Computed values

* cubic Au-Ga compound Au2Ga in Fm-3m, no. 225: r2SCAN meta-GGA C44 16.40 GPa, Poisson's ratio (Voigt–Reuss–Hill average) 0.457, polycrystalline longitudinal sound velocity 3.037 km/s, polycrystalline transverse sound velocity 0.858 km/s, Debye temperature from elastic constants 109.6 K
* tetragonal Sr-Ca-Al compound Sr5CaAl4 in P4/mmm, no. 123: r2SCAN meta-GGA DOS near E_F (about ±0.2 eV) 0.663 states/eV per atom
* LaRuN2 in P3121: MACE-MPA-0 (machine-learned potential) incompressibility 93 GPa
* LaAuS2 in Pc: DFT (PBEsol) hole effective mass (harmonic mean over directions) 0.851 m_0